First-principles data

r²SCAN+rVV10 with HSE06 band edges gives the P21/m ZrS3(001)/Pm-3m BaSnO3(110) interface a valence offset (film less substrate) of 0.908 eV and a conduction offset (film less substrate) of 0.290 eV. r²SCAN+rVV10 with HSE06 band edges gives the F-43m BeSe(110)/Pnma GdAlO3(110) interface, lattice match 3 (remark: 4f levels left out) a valence offset (film less substrate) of 2.69 eV and a conduction offset (film less substrate) of -0.811 eV. r²SCAN+rVV10 with HSE06 band edges predicts that the P4/nmm SrHBr(001)/P63/mmc MoTe2(0001) interface has a valence offset (film less substrate) of -1.92 eV and a conduction offset (film less substrate) of 1.64 eV. r²SCAN+rVV10 with HSE06 band edges gives the Pa-3 MgTe2(100)/Cmc21 Si2N2O(110) interface a valence offset (film less substrate) of 1.82 eV and a conduction offset (film less substrate) of -3.09 eV.